Computed values

Ba₅Co₁₇Si₈ (Amm2, orthorhombic) | DFT-PBE | lattice parameter a: 3.970 Å | lattice constant b: 25.69 Å | unit-cell edge length c: 9.297 Å
ordered Ta₀.₅Nb₀.₅C (P4/mmm, tetragonal), -0.75% [110] uniaxial strain | DFT (r2SCAN) | average DOS within approximately ±0.2 eV of the Fermi level: 0.320 states/eV per atom | average electron speed at the Fermi level: 9.068 10⁵ m/s | strain-induced change in total energy: 0.956 meV per atom | longitudinal stress in uniaxial tension (+) or compression (−): -4.151 GPa
Gd₂PtB₁₀ (Pbam, orthorhombic) | PBE+U | cell volume per atom: 10 A^3/atom
C (R-3m), -3% biaxial strain in the (0001) plane | rev-vdW-DF2 | lattice parameter a: 2.391 Å | unit-cell edge length c: 20.38 Å | calculated density: 2.371 g/cm^3 | avg. NN distance r_NN: 1.381 Å | min. C–1NN distance: 1.381 Å | d_max from C to its first coordination shell: 1.381 Å [lab value: unstrained C (lonsdaleite (hexagonal diamond), P63/mmc): density = 3.51 g/cm³ (calculated density)]